With r2SCAN+rVV10, we obtain for one Re atom on free-standing monolayer 1T-HfS2 with two S vacancies, one in each face and as close as they can be (at the transition state for passing through) (remark: the spin state depends on the k-mesh) a Hirshfeld magnetic moment of Re of 0.68 μ_B and a M_tot of 1 μ_B.